Relaxed structures from a DFT study of an O vacancy holding one H in amorphous In-Ti oxide (In:Ti = 5:1)

They can include metastable forms and reference structures, such as a clean host or a free molecule. Learned potentials proposed many of the starting structures, and made any amorphous part.

A periodic cell (HIn50O94Ti10, charge +1), relaxed in r2SCAN:
155
Lattice="12.6087 0 0 0 12.6087 0 0 0 12.6087" pbc="T T T"
In 4.712 3.643 0.036
O 8.491 9.729 0.153
In 2.723 0.678 0.26
In 11.944 2.037 0.334
O 10.64 0.092 0.4
O 0.046 4.126 0.362
O 6.728 7.135 0.361
O 1.059 9.771 0.39
O 0.724 0.557 0.712
O 6.707 3.672 0.676
O 11.416 6.927 0.734
In 3.071 9.984 0.79
In 12.318 11.332 0.793
O 6.469 0.346 0.889
In 8.606 0.141 1.067
O 1.862 6.904 1.153
O 3.838 2.098 1.257
O 4.627 5.582 1.303
In 8.046 6.152 1.531
In 1.632 4.635 1.647
O 10.987 9.889 1.619
O 8.665 2.128 1.671
Ti 9.212 9.692 1.808
O 5.559 9.828 1.889
O 3.121 11.928 1.919
O 9.941 5.184 2.033
In 5.207 11.95 2.104
O 11.555 2.192 2.418
In 6.712 2.508 2.433
O 8.91 7.938 2.427
O 8.603 11.361 2.598
Ti 11.348 6.556 2.687
In 9.961 3.308 2.949
O 2.982 9.444 2.936
O 12.586 5.337 3.016
Ti 4.852 5.566 3.033
O 12.581 8.051 3.02
O 0.32 11.04 3
O 6.761 5.91 3.146
In 2.179 7.568 3.134
O 1.691 3.169 3.231
O 5.102 3.696 3.262
O 2.851 5.489 3.273
O 5.552 1.013 3.354
In 3.583 2.174 3.382
Ti 5.099 9.259 3.622
Ti 11.874 9.656 3.574
O 4.492 7.471 3.752
In 2.293 11.278 3.773
O 8.062 3.4 3.936
In 0.17 1.688 4.025
O 10.014 9.775 4.075
O 4.704 11.109 4.074
O 2.174 0.717 4.3
O 10.549 6.737 4.337
O 6.752 8.964 4.369
In 1.318 4.958 4.62
In 8.796 7.994 4.573
In 9.449 11.798 4.621
O 11.369 0.115 4.844
O 8.215 0.891 4.854
In 7.08 4.936 4.963
In 5.634 0.107 5.211
O 10.362 3.433 5.222
O 2.027 7.106 5.221
O 5.086 5.297 5.318
O 12.451 9.561 5.33
O 4.302 1.863 5.559
Ti 8.655 2.445 5.602
O 8.418 6.17 5.84
H 1.501 2.852 5.87
O 4.256 9.218 5.904
In 4.103 7.058 6.024
O 1.859 11.239 6.026
O 2.103 3.605 6.096
O 0.049 5.508 6.175
In 10.542 5.597 6.181
O 6.946 11.536 6.24
In 2.628 0.672 6.412
In 4.32 3.712 6.436
In 6.603 9.469 6.431
In 12.225 11.44 6.388
O 7.306 3.346 6.51
In 0.481 7.808 6.495
Ti 11.575 2.193 6.621
O 8.517 8.643 6.576
O 9.936 11.35 6.701
O 4.264 11.99 6.798
O 9.774 1.807 6.992
Ti 3.131 10.162 7.007
O 0 0.775 7.21
O 11.136 7.681 7.183
O 3.401 5.493 7.333
O 5.896 7.594 7.343
O 2.003 8.825 7.625
In 1.299 4.702 7.835
In 10.032 9.474 7.753
O 12.08 3.371 7.912
In 8.028 6.766 7.912
In 9.207 0.131 8.135
O 2.402 1.697 8.144
O 9.817 5.478 8.165
O 11.943 10.266 8.207
In 5.944 11.953 8.168
O 7.311 0.949 8.42
O 5.027 3.322 8.39
O 0.764 6.638 8.526
O 6.768 10.049 8.52
In 7.125 3.135 8.638
O 4.012 10.24 8.655
O 6.768 5.428 9.073
In 5.258 8.636 9.144
In 4.413 5.292 9.197
In 11.164 6.849 9.207
O 1.278 11.68 9.212
In 0.703 1.091 9.332
O 9.241 8.127 9.275
O 10.748 1.028 9.43
O 2.474 4.142 9.536
O 3.676 7.31 9.477
O 9.343 11.102 9.53
Ti 1.892 7.787 9.566
O 4.808 0.106 9.693
In 3.818 2.07 9.671
In 10.734 3.224 9.806
Ti 0.143 10.232 9.865
O 8.619 3.25 9.989
In 3.116 11.46 10.185
O 12.273 8.364 10.334
O 1.911 9.477 10.302
In 8.065 9.687 10.334
O 11.599 5.187 10.492
O 6.662 8.081 10.528
O 0.038 2.538 10.671
O 2.417 1.002 10.824
In 10.175 12.4 10.991
O 5.365 2.285 11.135
In 1.071 4.421 11.088
In 6.975 6.086 11.148
O 1.669 6.672 11.121
O 4.957 5.365 11.21
O 11.905 11.146 11.171
O 6.451 10.726 11.26
In 6.112 0.204 11.414
O 8.265 0.725 11.597
In 8.246 2.931 12.067
O 10.335 3.045 12.052
O 3.821 11.545 12.119
O 8.642 5.304 12.167
In 3.517 6.564 12.358
In 0.397 7.897 12.438
O 4.135 8.547 12.354
O 2.716 4.399 12.466
In 10.748 5.118 12.491
In 6.203 9.082 12.597

A periodic cell (HIn50O94Ti10, charge +1), relaxed in HSE06:
155
Lattice="12.6087 0 0 0 12.6087 0 0 0 12.6087" pbc="T T T"
In 4.692 3.612 0.025
In 2.699 0.649 0.238
O 6.781 7.175 0.331
O 8.437 9.814 0.314
O 10.615 0.083 0.407
In 11.921 2.021 0.385
O 0.049 4.103 0.362
O 1.039 9.748 0.366
O 0.695 0.522 0.644
O 6.671 3.589 0.66
O 11.424 6.905 0.745
In 3.043 9.959 0.776
In 12.291 11.303 0.776
O 6.461 0.255 0.871
In 8.585 0.13 1.091
O 1.859 6.899 1.148
O 3.784 2.078 1.239
O 4.639 5.585 1.292
In 8.067 6.205 1.539
In 1.627 4.632 1.643
O 8.649 2.117 1.697
O 10.98 9.903 1.662
Ti 9.208 9.731 1.898
O 5.552 9.822 1.901
O 3.113 11.905 1.894
O 9.948 5.187 2.047
In 5.182 11.939 2.101
O 11.552 2.195 2.462
In 6.715 2.535 2.464
O 8.902 7.954 2.469
Ti 11.362 6.549 2.695
O 8.64 11.415 2.67
O 2.979 9.428 2.927
In 9.945 3.308 2.951
O 12.602 5.351 3.017
Ti 4.853 5.555 3.008
O 12.574 8.048 3.035
O 0.351 10.999 2.979
O 6.759 5.86 3.11
In 2.176 7.56 3.123
O 1.691 3.18 3.238
O 5.07 3.688 3.229
O 5.561 1.008 3.336
O 2.856 5.492 3.254
In 3.571 2.174 3.357
Ti 5.089 9.248 3.606
Ti 11.89 9.66 3.578
O 4.509 7.459 3.734
In 2.295 11.276 3.752
O 8.063 3.409 3.955
In 0.166 1.713 4.084
O 10.035 9.779 4.096
O 4.673 11.102 4.057
O 2.191 0.712 4.287
O 10.56 6.728 4.333
O 6.727 8.974 4.359
In 1.334 4.957 4.612
In 8.824 8.009 4.59
In 9.503 11.821 4.64
O 11.441 0.044 4.829
O 8.324 0.934 4.884
In 7.101 4.961 4.957
In 5.598 0.088 5.179
O 10.364 3.462 5.236
O 2.041 7.094 5.205
O 5.105 5.281 5.303
O 12.463 9.57 5.332
O 4.312 1.875 5.546
Ti 8.701 2.478 5.628
O 8.421 6.202 5.831
H 1.543 2.877 5.894
O 4.246 9.203 5.901
In 4.122 7.046 5.998
O 1.869 11.253 6.042
O 2.132 3.634 6.104
O 0.064 5.513 6.162
In 10.557 5.612 6.173
O 6.93 11.558 6.203
In 2.66 0.671 6.385
In 4.344 3.715 6.439
In 6.6 9.489 6.4
In 12.248 11.443 6.41
O 7.348 3.386 6.522
In 0.494 7.811 6.468
O 8.515 8.679 6.559
Ti 11.605 2.218 6.67
O 9.949 11.37 6.72
O 4.276 11.99 6.788
O 9.808 1.847 7.026
Ti 3.122 10.14 6.993
O 11.162 7.691 7.175
O 12.562 0.78 7.275
O 3.443 5.498 7.33
O 5.908 7.607 7.316
O 2 8.819 7.59
In 10.056 9.472 7.716
In 1.312 4.728 7.824
O 12.105 3.395 7.927
In 8.027 6.78 7.899
In 9.233 0.16 8.143
O 2.431 1.653 8.132
O 9.818 5.527 8.137
In 5.963 11.999 8.126
O 11.941 10.271 8.228
O 7.33 0.972 8.399
O 5.045 3.327 8.393
O 0.764 6.641 8.521
O 6.7 10.07 8.474
In 7.154 3.166 8.629
O 3.965 10.221 8.639
O 6.785 5.446 9.077
In 5.224 8.617 9.098
In 4.397 5.28 9.21
In 11.168 6.843 9.194
O 9.222 8.158 9.228
In 0.744 1.106 9.35
O 1.229 11.687 9.315
O 10.701 1.031 9.486
O 2.454 4.156 9.521
O 3.657 7.301 9.465
O 9.296 11.133 9.531
In 3.858 2.031 9.645
Ti 1.878 7.769 9.57
O 4.831 0.069 9.687
In 10.736 3.193 9.857
Ti 0.11 10.213 9.889
O 8.621 3.266 10.009
In 7.992 9.698 10.204
In 3.111 11.447 10.161
O 12.252 8.335 10.334
O 1.874 9.45 10.272
O 11.576 5.178 10.502
O 6.636 8.087 10.484
O 0.042 2.535 10.664
O 2.449 1.026 10.811
In 10.139 12.376 11.012
O 5.34 2.252 11.136
In 1.069 4.399 11.09
In 6.972 6.102 11.146
O 1.672 6.673 11.12
O 4.96 5.362 11.209
O 6.473 10.718 11.249
O 11.826 11.072 11.186
In 6.132 0.195 11.407
O 8.251 0.738 11.622
In 8.245 2.924 12.081
O 10.333 3.041 12.09
O 3.755 11.507 12.094
O 8.623 5.298 12.197
In 3.519 6.56 12.364
In 0.389 7.873 12.433
O 4.151 8.532 12.389
O 2.714 4.408 12.468
In 10.74 5.111 12.5
In 6.223 9.11 12.605

A periodic cell (HIn50O94Ti10, charge +1), relaxed in r2SCAN:
155
Lattice="12.6087 0 0 0 12.6087 0 0 0 12.6087" pbc="T T T"
In 4.706 3.624 0.092
O 8.531 9.762 0.059
In 2.712 0.641 0.3
O 1.066 9.729 0.28
O 10.647 0.058 0.352
In 11.937 1.999 0.382
O 0.013 4.114 0.413
O 6.705 7.127 0.365
O 0.711 0.497 0.723
O 6.706 3.686 0.718
O 11.416 6.888 0.733
In 12.312 11.268 0.732
In 3.046 9.937 0.814
O 6.471 0.317 0.917
In 8.619 0.113 1.028
O 1.856 6.856 1.178
O 3.856 2.036 1.303
O 4.606 5.58 1.346
In 7.994 6.113 1.542
O 8.613 2.091 1.628
O 10.993 9.825 1.586
In 1.596 4.603 1.696
Ti 9.204 9.684 1.734
O 5.527 9.788 1.913
O 3.111 11.875 1.943
O 9.908 5.186 2.032
In 5.196 11.902 2.113
In 6.651 2.439 2.42
O 8.762 7.989 2.36
O 11.47 2.139 2.465
O 8.622 11.338 2.554
Ti 11.369 6.515 2.674
In 9.862 3.29 2.879
O 0.41 10.88 2.857
O 12.59 8.001 2.967
O 2.954 9.354 2.955
O 12.583 5.313 3.11
Ti 4.814 5.504 3.076
O 1.605 3.067 3.228
O 6.724 5.88 3.164
In 2.133 7.47 3.202
O 5.046 3.641 3.259
O 2.818 5.404 3.316
O 5.543 0.94 3.379
In 3.517 2.125 3.42
Ti 11.889 9.617 3.502
Ti 5.024 9.215 3.646
O 4.421 7.415 3.842
In 2.277 11.23 3.792
O 7.978 3.313 3.921
O 10.023 9.749 4.039
In 0.056 1.602 4.1
O 4.624 11.055 4.091
O 10.472 6.855 4.247
O 2.075 0.676 4.347
O 6.686 8.961 4.393
In 8.688 8.076 4.498
In 9.557 11.759 4.552
O 11.578 12.379 4.622
In 1.327 4.736 4.698
O 8.459 0.873 4.915
In 7.071 4.899 4.967
O 10.184 3.701 5.111
In 5.51 0.053 5.237
O 5.072 5.244 5.34
O 1.885 6.894 5.297
O 12.516 9.466 5.253
O 4.271 1.828 5.545
Ti 8.703 2.471 5.618
O 8.293 6.287 5.806
O 4.282 9.175 5.926
O 1.921 11.117 5.988
O 12.3 4.888 6.128
In 10.403 5.916 6.12
In 4.109 7.014 6.067
O 2.127 3.531 6.183
O 6.904 11.546 6.213
In 12.294 11.287 6.327
In 2.557 0.753 6.445
Ti 11.5 3.173 6.462
O 7.352 3.37 6.514
In 4.237 3.687 6.463
O 8.551 8.721 6.548
In 6.598 9.477 6.459
H 12.539 1.154 6.56
In 0.547 7.897 6.559
O 10.045 11.403 6.668
O 4.217 12.006 6.864
O 10.012 2.071 6.96
Ti 3.191 10.174 7.014
O 11.185 7.677 7.139
O 0.351 0.509 7.166
O 3.474 5.531 7.432
O 5.917 7.608 7.406
O 2.086 8.781 7.659
In 10.017 9.534 7.78
In 1.449 4.552 7.902
In 7.97 6.824 7.94
In 9.385 0.266 8.024
O 9.764 5.55 8.107
O 2.47 1.688 8.249
O 12.27 3.229 8.179
O 12.009 10.154 8.174
In 6.039 12.017 8.162
O 7.451 0.999 8.272
O 5.072 3.305 8.391
O 0.788 6.52 8.408
O 6.754 10.072 8.532
In 7.174 3.163 8.623
O 4.001 10.26 8.702
O 6.788 5.411 9.107
In 4.488 5.285 9.243
In 11.182 6.79 9.177
In 5.238 8.671 9.202
O 9.259 8.153 9.26
O 10.863 0.974 9.429
In 0.729 1.138 9.357
O 9.313 11.132 9.418
O 1.234 11.685 9.362
O 3.697 7.3 9.56
Ti 1.899 7.728 9.552
O 4.889 0.123 9.697
In 3.882 2.095 9.733
O 2.574 4.102 9.654
In 10.795 3.144 9.883
Ti 0.165 10.175 9.87
O 8.67 3.206 9.986
In 3.146 11.5 10.2
O 12.331 8.254 10.273
O 1.923 9.405 10.271
In 8.075 9.706 10.335
O 11.592 5.141 10.5
O 6.693 8.072 10.517
O 0.072 2.465 10.833
O 2.487 0.989 10.868
In 10.158 12.337 10.946
In 1.085 4.372 11.144
O 1.667 6.594 11.119
O 5.43 2.282 11.198
In 6.975 6.086 11.166
O 11.791 10.974 11.158
O 4.972 5.335 11.264
O 6.424 10.691 11.267
In 6.1 0.169 11.456
O 8.257 0.682 11.568
In 8.21 2.913 12.055
O 10.312 3.011 12.097
O 3.835 11.513 12.147
O 8.623 5.279 12.172
In 3.508 6.529 12.379
In 0.411 7.829 12.43
O 4.119 8.516 12.365
O 2.709 4.346 12.538
In 10.724 5.091 12.488
In 6.178 9.063 12.601

A periodic cell (HIn50O94Ti10, charge +1), relaxed in HSE06:
155
Lattice="12.6087 0 0 0 12.6087 0 0 0 12.6087" pbc="T T T"
O 8.582 9.794 0.05
In 4.684 3.594 0.089
O 10.631 0.053 0.338
In 2.692 0.611 0.287
O 1.037 9.702 0.28
In 11.923 1.988 0.403
O 0.017 4.095 0.407
O 6.747 7.165 0.356
O 0.688 0.471 0.668
O 6.672 3.6 0.692
O 11.425 6.865 0.737
In 12.291 11.249 0.714
In 3.002 9.92 0.821
O 6.462 0.265 0.914
In 8.608 0.124 1.03
O 1.842 6.843 1.177
O 3.796 2.02 1.294
O 4.615 5.581 1.345
O 8.606 2.09 1.646
In 8.018 6.169 1.555
O 11.004 9.819 1.601
In 1.586 4.598 1.699
Ti 9.216 9.708 1.71
O 5.537 9.784 1.928
O 3.102 11.857 1.942
O 9.912 5.191 2.039
In 5.175 11.894 2.115
In 6.65 2.447 2.441
O 8.748 8.036 2.37
O 11.472 2.145 2.484
O 8.677 11.351 2.543
Ti 11.383 6.51 2.672
In 9.855 3.292 2.876
O 0.407 10.867 2.861
O 12.59 7.992 2.98
O 2.952 9.342 2.956
O 12.588 5.321 3.108
Ti 4.819 5.488 3.059
O 6.728 5.833 3.135
O 1.604 3.084 3.246
O 5.018 3.63 3.224
In 2.138 7.462 3.192
O 2.824 5.41 3.305
O 5.535 0.932 3.373
In 3.5 2.124 3.41
Ti 11.902 9.608 3.503
Ti 5.027 9.21 3.637
O 4.445 7.41 3.836
In 2.264 11.228 3.79
O 7.972 3.31 3.931
In 0.051 1.633 4.138
O 10.061 9.776 4.057
O 4.608 11.039 4.087
O 10.466 6.867 4.223
O 2.07 0.678 4.351
O 6.673 8.974 4.4
In 8.707 8.125 4.496
In 9.616 11.783 4.545
In 1.335 4.752 4.698
O 11.618 12.4 4.651
O 8.525 0.885 4.916
In 7.102 4.917 4.964
O 10.181 3.688 5.091
In 5.458 0.039 5.225
O 5.098 5.222 5.325
O 1.894 6.894 5.286
O 12.527 9.474 5.252
O 4.255 1.833 5.541
Ti 8.728 2.476 5.617
O 8.302 6.32 5.794
In 4.143 6.998 6.045
O 4.274 9.156 5.953
O 1.934 11.112 5.984
O 12.279 4.908 6.093
In 10.409 5.965 6.108
O 2.144 3.584 6.193
O 6.864 11.568 6.206
In 12.306 11.282 6.338
In 2.554 0.743 6.442
Ti 11.491 3.216 6.455
O 7.395 3.391 6.518
In 4.248 3.69 6.466
In 0.564 7.9 6.542
O 8.568 8.763 6.526
In 6.615 9.497 6.454
H 12.522 1.146 6.67
O 10.059 11.421 6.678
O 4.203 12.006 6.873
O 10.022 2.091 6.961
Ti 3.186 10.16 7.014
O 11.213 7.692 7.141
O 0.372 0.482 7.208
O 3.526 5.539 7.431
O 5.954 7.62 7.388
O 2.068 8.793 7.654
In 10.018 9.55 7.785
In 1.459 4.557 7.91
In 7.975 6.833 7.94
In 9.396 0.282 8.023
O 9.768 5.596 8.085
In 6.049 12.037 8.147
O 2.483 1.675 8.245
O 12.263 3.258 8.156
O 11.998 10.171 8.196
O 7.464 1.007 8.268
O 5.092 3.306 8.391
O 0.805 6.516 8.401
O 6.728 10.088 8.524
In 7.2 3.176 8.609
O 3.978 10.239 8.699
O 6.798 5.429 9.122
In 11.194 6.785 9.165
O 9.228 8.176 9.236
In 5.237 8.655 9.158
In 4.493 5.277 9.254
O 10.834 0.975 9.447
In 0.773 1.12 9.388
O 9.282 11.143 9.425
O 1.225 11.671 9.427
O 3.693 7.3 9.543
Ti 1.904 7.715 9.547
O 2.568 4.106 9.65
O 4.908 0.093 9.704
In 3.901 2.069 9.713
In 10.806 3.126 9.888
Ti 0.15 10.158 9.88
O 8.676 3.217 9.991
In 3.154 11.483 10.193
O 12.306 8.237 10.273
O 1.895 9.37 10.262
In 8.047 9.709 10.326
O 11.577 5.133 10.501
O 6.659 8.085 10.514
O 0.078 2.462 10.815
O 2.51 0.985 10.859
In 10.142 12.323 10.945
In 1.088 4.357 11.147
O 1.668 6.591 11.113
O 5.379 2.251 11.202
In 6.966 6.101 11.178
O 11.765 10.946 11.151
O 4.97 5.337 11.27
O 6.431 10.691 11.301
In 6.117 0.172 11.458
O 8.247 0.697 11.581
In 8.219 2.917 12.058
O 10.316 3.01 12.107
O 3.768 11.47 12.144
O 8.604 5.277 12.201
In 3.495 6.511 12.391
In 0.406 7.806 12.418
O 4.095 8.492 12.418
O 2.705 4.351 12.547
In 10.718 5.083 12.485
In 6.131 9.066 12.596
